DFT results

When the Si adatom on Ni-terminated δ-Ni2Si(100) (non-reconstructed surface, lowest-γ termination) is calculated with r²SCAN (remark: not checked against measurements), the Vineyard attempt frequency along [010] is 2.7 THz and the magnitude of the imaginary mode frequency at the saddle point for the hop along [010] is 1.3 THz.

We ran r²SCAN on the Ni vacancy on the Al/Ni-terminated (110) surface of CsCl-type NiAl (unreconstructed surface) (remark: not checked against measurements) and found that its Vineyard attempt frequency along [001] is 75 THz and its magnitude of the imaginary mode frequency at the saddle point for the hop along [001] is 4.3 THz.

When surface V_Pd on Pd2Si(11-21) (Fe2P prototype, Pd/Si termination) (most stable rearrangement of the surface atoms found with 1×1 periodicity) is calculated with r²SCAN (remark: not checked against measurements; the vibrations may not be converged with the k-points; the crystal distorts easily, so it may depend on the cell; may be far off, as the crystal is nearly unstable; the path runs obliquely to this direction), the Vineyard attempt frequency along [11-2] is 2.5 THz.

When Ir self-adatom on fcc Ir(111) (unreconstructed surface) is calculated with r²SCAN (remark: not checked against measurements; uses lower magnetic states in which it wasn't relaxed), the harmonic transition state theory attempt frequency is 2.9 THz and the imaginary-mode frequency magnitude νi at the TS is 2.0 THz.

When a single silicon atom adsorbed on the lutetium-terminated (010) face of LuSi in the CrB structure (non-reconstructed surface, lowest-γ termination) is calculated with r²SCAN (remark: not checked against measurements; this ideal face wouldn't be stable in equilibrium), the Vineyard attempt frequency along [001] is 6.1 THz and the magnitude of the imaginary mode frequency at the saddle point for the hop along [001] is 1.7 THz.

We ran r²SCAN on the Nb adatom on the Al-terminated D0_22-Al3Nb(110) surface (non-reconstructed surface, lowest-γ termination) (remark: not checked against measurements; its lowest form is Nb on Al's site plus Al adatom; may include the magnetism of the slab's underside; uses lower magnetic states in which it wasn't relaxed) and found that its jump attempt frequency across [-110] in Vineyard's harmonic transition state theory is 5.8 THz and its abs(ν‡), imaginary mode at the transition state, across [-110] is 3.5 THz.

We ran r²SCAN on the Hf vacancy on Hf/Si-terminated C49 HfSi2(001) (ideal cut) (remark: not checked against measurements; its lowest form is Si vacancy plus Si on Hf's site; a lower path may exist; this ideal face wouldn't be stable in equilibrium) and found that its Vineyard attempt frequency along [100] is 1300 THz and its magnitude of the imaginary mode frequency at the saddle point for the hop along [100] is 2.1 THz.

We ran r²SCAN on the Si adatom on Ni/Si-terminated MnP-type NiSi(010) (ideal cut) (remark: not checked against measurements; its lowest form is Si on Ni's site plus Ni adatom; this ideal face wouldn't be stable in equilibrium) and found that its Vineyard attempt frequency along [100] is 1.3 THz and its magnitude of the imaginary mode frequency at the saddle point for the hop along [100] is 2.0 THz.

When Os-Al divacancy in Os2Al3 (I4/mmm) is calculated with r²SCAN (remark: not checked against measurements; a lower path may exist; uses lower magnetic states in which it wasn't relaxed; an unusually small prefactor, for which the harmonic approximation is untested), the effective attempt frequency from the Vineyard formula, c direction is 0.048 THz.

When an adatom of lithium on the L12 Al3Li(110) surface terminated by both aluminum and lithium (most stable rearrangement of the surface atoms found with 1×1 periodicity) is calculated with r²SCAN (remark: not checked against measurements; this form of the face wouldn't be stable in equilibrium), the Vineyard attempt frequency along [001] is 10 THz and the magnitude of the imaginary mode frequency at the saddle point for the hop along [001] is 2.7 THz.

We ran r²SCAN on the Al adatom on Al/Y-terminated D019 Al3Y(10-10) (ideal cut, lowest-energy termination) (remark: not checked against measurements) and found that its Vineyard attempt frequency along [001] is 2.5 THz and its magnitude of the imaginary mode frequency at the saddle point for the hop along [001] is 2.5 THz.

When the La adatom on the La-terminated C15 Al2La(331) surface (non-reconstructed surface, lowest-γ termination) is calculated with r²SCAN (remark: not checked against measurements; its lowest form is La on Al's site plus Al adatom; uses lower magnetic states in which it wasn't relaxed; this ideal face wouldn't be stable in equilibrium), the Vineyard attempt frequency along [-110] is 2.1 THz and the magnitude of the imaginary mode frequency at the saddle point for the hop along [-110] is 1.0 THz.

We ran r²SCAN on the Nb adatom on Nb/Si-terminated C40 NbSi2(11-20) (ideal cut, lowest-energy termination) (remark: not checked against measurements; a lower path may exist; may not be converged with the cell's size; uses lower magnetic states in which it wasn't relaxed; this ideal face wouldn't be stable in equilibrium) and found that its Vineyard attempt frequency along [001] is 5.4 THz and its magnitude of the imaginary mode frequency at the saddle point for the hop along [001] is 3.3 THz.

We ran r²SCAN on the Al adatom on CuAl(110) (C2/m phase, Al-terminated) (ideal truncation of the bulk, most favorable termination, lattice angle β = 125°) (remark: not checked against measurements; this ideal face wouldn't be stable in equilibrium; the path runs obliquely to this direction) and found that its jump attempt frequency across [1-10] in Vineyard's harmonic transition state theory is 8.0 THz and its abs(ν‡), imaginary mode at the transition state, across [1-10] is 1.4 THz.

We ran r²SCAN on the Si adatom on the CuAl2-type Ta2Si(101) surface with mixed Si/Ta termination (non-reconstructed surface, lowest-γ termination) (remark: not checked against measurements; this ideal face wouldn't be stable in equilibrium; the path runs obliquely to this direction) and found that its jump attempt frequency across [-1-11] in Vineyard's harmonic transition state theory is 84 THz and its abs(ν‡), imaginary mode at the transition state, across [-1-11] is 2.4 THz.

We ran r²SCAN on the Al adatom on Al-terminated θ-CuAl2(110) (top atoms shifted to the lowest form found in the cut's own cell) (remark: not checked against measurements) and found that its jump attempt frequency across [1-11] in Vineyard's harmonic transition state theory is 0.74 THz and its abs(ν‡), imaginary mode at the transition state, across [1-11] is 1.6 THz.

We ran r²SCAN on the Al monovacancy on the Al termination of D022-type Al3Hf(101) (non-reconstructed surface, lowest-γ termination) (remark: not checked against measurements) and found that its Vineyard attempt frequency along [010] is 11 THz and its magnitude of the imaginary mode frequency at the saddle point for the hop along [010] is 2.4 THz.

We ran r²SCAN on the Al adatom on AuAl(10-1) (P21/m, Al/Au termination) (ideal truncation of the bulk, most favorable termination, lattice angle β = 92°) (remark: not checked against measurements; a lower path may exist; may depend on the cell's size; this ideal face wouldn't be stable in equilibrium) and found that its jump attempt frequency across [010] in Vineyard's harmonic transition state theory is 22 THz and its abs(ν‡), imaginary mode at the transition state, across [010] is 0.7 THz.

We ran r²SCAN on the Al adatom on Al/Sc-terminated L12 Al3Sc(211) (ideal cut, lowest-energy termination) (remark: not checked against measurements; uses lower magnetic states in which it wasn't relaxed) and found that its jump attempt frequency across [01-1] in Vineyard's harmonic transition state theory is 28 THz and its abs(ν‡), imaginary mode at the transition state, across [01-1] is 2.3 THz.

We ran r²SCAN on Ca on Si's site paired with one Si vacancy in CaSi2 (R-3m) (remark: not checked against measurements; a lower path may exist; may not be converged with the cell's size; an unusually large prefactor, for which the harmonic approximation is untested) and found that its effective attempt frequency from the Vineyard formula, c direction is 16000 THz.

We ran r²SCAN on the Au adatom on Au-terminated fluorite AuAl2(100) (non-reconstructed surface, lowest-γ termination) (remark: not checked against measurements; its lowest form is Al vacancy plus Al adatom plus Au adatom; this ideal face wouldn't be stable in equilibrium) and found that its harmonic transition state theory attempt frequency is 0.43 THz and its imaginary-mode frequency magnitude νi at the TS is 0.6 THz.

We ran r²SCAN on the Si adatom on the Os/Si-terminated (110) surface of CsCl-type OsSi (unreconstructed surface) (remark: not checked against measurements; this ideal face wouldn't be stable in equilibrium; uses lower magnetic states in which it wasn't relaxed) and found that its jump attempt frequency across [001] in Vineyard's harmonic transition state theory is 0.57 THz and its abs(ν‡), imaginary mode at the transition state, across [001] is 2.7 THz.

We ran r²SCAN on Cu self-adatom on fcc Cu(331) (unreconstructed surface) (remark: not checked against measurements) and found that its Vineyard attempt frequency along [-110] is 3.1 THz and its magnitude of the imaginary mode frequency at the saddle point for the hop along [-110] is 2.0 THz.

When the Si adatom on Mo/Si-terminated A15 Mo3Si(211) (non-reconstructed surface, lowest-γ termination) is calculated with r²SCAN (remark: not checked against measurements; a lower path may exist; this ideal face wouldn't be stable in equilibrium), the Vineyard attempt frequency along [01-1] is 12 THz and the magnitude of the imaginary mode frequency at the saddle point for the hop along [01-1] is 3.9 THz.